Simulation summary

quartz (silica) in P3221, trigonal, carbon incorporated on the oxygen sublattice, charge 0, spin 1, about C1 symmetry, nucleus: O with 2 Si at 1.60 to 1.61 Å, 2.77 Å from the atom with the most spin by HSE06 => ¹⁷O A-tensor eigenvalue of smallest magnitude -3.41 MHz, principal component of A(¹⁷O) with the second-largest magnitude -3.99 MHz, ¹⁷O HFC principal value Aii (greatest in magnitude) -8.60 MHz, core-polarization contribution to the ¹⁷O isotropic hyperfine coupling constant 1.27 MHz